| Formula | Symmetry | Method | Compression modulus [GPa] |
|---|---|---|---|
| KLiPt$_{3}$Zn$_{2}$Ga$_{3}$ | P4/nmm | r2SCAN+rVV10 | 61 |